At the r2SCAN meta-GGA level, ThCo2Ge2 (I4/mmm) shows an atomic volume of 16.7 Å^3/atom.

At the r2SCAN+D4 level, SeI3Cl (I-43m) shows an atomic volume of 36.2 Å^3/atom.

According to r2SCAN meta-GGA, MgNiO2 (C2/m, monoclinic) has an atomic volume of 9.1 Å^3/atom.

According to DFT (PBE), Lu2Ge3O6N2 (C2/m) has an atomic volume of 11.8 Å^3/atom.

According to r2SCAN+rVV10, BiCsTe2 (R-3m, rhombohedral) has an atomic volume of 40.4 Å^3/atom.

At the DFT (PBE) level, As3Ca3Pu2 (P63/mcm, hexagonal) shows an atomic volume of 25.9 Å^3/atom.

According to r2SCAN+rVV10, HNaO4U (R3m, rhombohedral) has an atomic volume of 11.2 Å^3/atom.

At the DFT (PBE) level, Li2EuTe2 (I4/mmm) shows an atomic volume of 26.2 Å^3/atom.